Simulation summary

## CaMg$_{4}$ZnN$_{4}$ (P$\bar{3}$1m)
HSE06 results
calculated smallest direct band-gap energy E$_{g}$,dir: 2.71 eV

## CuIn5S8 (R-3m)
HSEsol results
atomic volume: 22 Å³/atom

## Na2HfTe3 (C2/c)
r²SCAN+rVV10 results
magnetic moment per atom: 0.0 Bohr magnetons per atom

## Ni$_{3}$Pt$_{5}$ (Im$\bar{3}$m)
r2SCAN results
density ρ: 17.27 g/cc
E$_{hull}$ (compound itself excluded from the hull): 82 meV/atom
cohesive energy of the solid: 5.34 eV/atom
D(E$_{F}$): 1.18 per eV per atom